Calculated properties

hafnon (HfSiO₄), aluminum–aluminum complex (Al_Si–Al_Si), charge -1, spin 1/2, about Cs symmetry, nucleus: O with 1 Al at 1.73 Å and 2 Hf at 2.04 to 2.18 Å, 2.75 Å from the atom with the most spin, mean of 2 alike / HSE06 (remark: this charge is never the stable one) / a_iso(¹⁷O) -5.01 MHz / anisotropic part b of the ¹⁷O hyperfine interaction (A∥ = a_iso + 2b) -7.13 MHz / ¹⁷O NQCC -0.90 MHz / η_EFG 0.84 / site spin magnetisation (Voronoi-cell integration) 0.040 electrons / local s-channel spin population (PAW-sphere projection) 0.001 electrons
alpha-Al2O3 (R-3c), Ca on Al's site next to Zr on Al's site, charge -1, spin 1/2, about C3 symmetry, nucleus: O with 2 Al at 1.81 to 1.82 Å, 1 Zr at 2.14 Å and 1 Ca at 2.29 Å, 2.14 Å from the atom with the most spin, mean of 3 alike / r²SCAN on HSE06 geometries (remark: in a test radical the isotropic part was over 25% off the all-electron value) / a_iso(¹⁷O) -4.86 MHz / anisotropic part b of the ¹⁷O hyperfine interaction (A∥ = a_iso + 2b) -3.15 MHz
monoclinic ZrO₂, oxygen–germanium complex (Oᵢ–Ge_Zr), charge +1, spin 1/2, about C1 symmetry, nucleus: O with 3 Zr at 2.05 to 2.15 Å, 2.98 Å from the atom with the most spin / DD-PBE0 on HSE06 geometries / a_iso(¹⁷O) -6.83 MHz / anisotropic part b of the ¹⁷O hyperfine interaction (A∥ = a_iso + 2b) -6.17 MHz / ¹⁷O NQCC 1.99 MHz / site spin magnetisation (Voronoi-cell integration) 0.034 electrons
HfO₂ (Pca2₁), hydrogen–aluminum complex (Hᵢ–Al_Hf), charge -1, spin 1/2, about C1 symmetry, nucleus: O with 4 Hf at 2.10 to 2.27 Å, 2.27 Å from the atom with the most spin / HSE06 (remark: this charge is never the stable one; the electron may be partly the host's own) / a_iso(¹⁷O) -13.4 MHz / anisotropic part b of the ¹⁷O hyperfine interaction (A∥ = a_iso + 2b) -6.82 MHz / site spin magnetisation (Voronoi-cell integration) 0.093 electrons / local s-channel spin population (PAW-sphere projection) 0.001 electrons / net p-electron spin within the atom's projector augmented-wave sphere 0.024 electrons
ZrHfO₄ (Pc), hydrogen–aluminum complex (Hᵢ–Al_Hf), polar orthorhombic phase, Hf and Zr in alternate (001) planes, charge +1, spin 1/2, about C1 symmetry, nucleus: O with 2 Zr at 2.13 to 2.33 Å and 2 Hf at 2.17 to 2.22 Å, 2.75 Å from the atom with the most spin / DD-PBE0 on HSE06 geometries (remark: a lower, rearranged state exists) / a_iso(¹⁷O) -4.40 MHz / anisotropic part b of the ¹⁷O hyperfine interaction (A∥ = a_iso + 2b) -4.02 MHz / ¹⁷O NQCC -1.49 MHz / site spin magnetisation (Voronoi-cell integration) 0.021 electrons
monoclinic Ga₂O₃, vacancy–indium complex (V_O–In_Ga), charge +1, spin 1/2, on the Ga site with 4 O at a mean 1.84 Å and the O site with 3 Ga at a mean 1.91 Å, about Cs symmetry, nucleus: O with 2 Ga at 1.82 to 1.92 Å and 1 In at 2.05 Å, 2.05 Å from the atom with the most spin, mean of 2 alike / PBEsol on HSE06 geometries (remark: this charge is never the stable one) / a_iso(¹⁷O) -27.6 MHz / anisotropic part b of the ¹⁷O hyperfine interaction (A∥ = a_iso + 2b) -10.2 MHz / ¹⁷O NQCC 6.49 MHz / site spin magnetisation (Voronoi-cell integration) 0.064 electrons
cubic Y2O3 (Ia-3), Hf on Y's site, charge 0, spin 1/2, on the Y site with 6 O at a mean 2.28 Å, about C1 symmetry, nucleus: O with 1 Hf at 2.06 Å and 3 Y at 2.30 to 2.37 Å, 2.37 Å from the atom with the most spin / DD-PBE0 on HSE06 geometries / a_iso(¹⁷O) -17.3 MHz / anisotropic part b of the ¹⁷O hyperfine interaction (A∥ = a_iso + 2b) -2.80 MHz / ¹⁷O NQCC -0.95 MHz / site spin magnetisation (Voronoi-cell integration) 0.060 electrons
alpha-quartz SiO2 (P3221), S on O's site next to Zr on Si's site, charge +3, spin 1/2, about C1 symmetry, nucleus: O with 2 Si at 1.59 to 1.64 Å, 3.01 Å from the atom with the most spin / PBEsol on HSE06 geometries / a_iso(¹⁷O) -6.17 MHz / anisotropic part b of the ¹⁷O hyperfine interaction (A∥ = a_iso + 2b) -2.37 MHz / ¹⁷O NQCC -5.56 MHz / site spin magnetisation (Voronoi-cell integration) 0.015 electrons
rutile GeO2 (P42/mnm), Si on Ge's site next to a vacancy of O, charge +1, spin 1/2, about C2v symmetry, nucleus: O with 3 Ge at 1.88 to 1.90 Å, 1.88 Å from the atom with the most spin, mean of 2 alike / HSE06 (remark: this charge is never the stable one) / a_iso(¹⁷O) -25.1 MHz / anisotropic part b of the ¹⁷O hyperfine interaction (A∥ = a_iso + 2b) -4.04 MHz / ¹⁷O NQCC 8.36 MHz / η_EFG 0.06 / site spin magnetisation (Voronoi-cell integration) 0.026 electrons / local s-channel spin population (PAW-sphere projection) 0.003 electrons
MgO (Fm-3m), Ti on Mg's site next to a vacancy of O, charge +1, spin 1/2, about C2v symmetry, nucleus: O with 6 Mg at 2.07 to 2.11 Å, 4.67 Å from the atom with the most spin, mean of 2 alike / HSE06 / a_iso(¹⁷O) 2.51 MHz / anisotropic part b of the ¹⁷O hyperfine interaction (A∥ = a_iso + 2b) 0.22 MHz / ¹⁷O NQCC -0.28 MHz / η_EFG 0.31 / site spin magnetisation (Voronoi-cell integration) -0.002 electrons / net p-electron spin within the atom's projector augmented-wave sphere -0.001 electrons